formula	symmetry	case	functional	remark	formation energy [eV]
ClN2Sr2	No. 15	neutral N monovacancy, relative to the pure elements, supercell of 30 atoms	GGA-PBEsol	-	0.67
Pb2SeTe	C2/m	neutral Se-on-Pb antisite (site 1 of 2), 36-atom cell, from the pure elements	GGA-PBEsol	doubtful	1.66
CdHg5Se2Te4	No. 8	neutral Se monovacancy (next to 4 Hg), relative to the pure elements, supercell of 36 atoms	SevenNet-0 (machine-learned potential)	-	0.95
AlAsIn5P5	No. 8	neutral O interstitial, relative to the pure elements, supercell of 36 atoms	optB88-vdW	doubtful: it includes the strain energy of another functional's geometry	-2.49
LaRh4Sb3Sr2	No. 115	neutral Sr monovacancy, relative to the pure elements, supercell of 30 atoms	HSE06 hybrid DFT	doubtful: it includes the strain energy of another functional's geometry	2.81
CSi6	No. 160	neutral C-on-Si antisite (site 5 of 12), 42-atom supercell, Si-rich conditions	GGA-PBEsol	-	-1.70
GeSe	No. 8	neutral Cu interstitial, 30-atom supercell, Ge-rich conditions	r2SCAN+SOC	doubtful: it includes the strain energy of another functional's geometry	1.02
C3CrMoW	No. 156	neutral Cr monovacancy, relative to the pure elements, supercell of 24 atoms	HSE06 hybrid DFT	doubtful: it includes the strain energy of another functional's geometry	5.07
Y3PtZn2	P-3m1	neutral Y vacancy (8-fold site), 36-atom cell, from the pure elements	WC	doubtful: it includes the strain energy of another functional's geometry	2.63
AgCa4Pd	No. 123	neutral Pd monovacancy, relative to the pure elements, supercell of 24 atoms	rev-vdW-DF2	doubtful: it includes the strain energy of another functional's geometry	2.14
CoSb2Y	No. 129	neutral Co monovacancy, relative to the pure elements, supercell of 32 atoms	PET-OMat-S (machine-learned potential)	-	-0.08
Ga5Mg	No. 155	neutral Ga monovacancy (next to 10 Ga and 2 Mg), 24-atom supercell, Ga-rich conditions	WC	doubtful: it includes the strain energy of another functional's geometry	0.44
Co3Nb	No. 156	neutral Co monovacancy (site 5 of 5), 36-atom supercell, Co-rich conditions	r2SCAN meta-GGA	not the ground state; doubtful	2.12
C5Ta2V2W	No. 160	neutral W-on-Ta antisite (site 1 of 2), relative to the pure elements, supercell of 40 atoms	SevenNet-0 (machine-learned potential)	doubtful: the cells may differ in a second way, such as a distortion that only some of them made, so their differences needn't come from the stated change	1.21
Ge4Hf2Ta3	No. 14	neutral Ge-on-Ta antisite (14-fold site), relative to the pure elements, supercell of 36 atoms	r2SCAN-L	doubtful: it includes the strain energy of another functional's geometry	3.96
Cd6S5Se	C222	neutral Se-on-S antisite (site 2 of 3), 24-atom cell, from the pure elements	PET-OMat-S (machine-learned potential)	-	0.08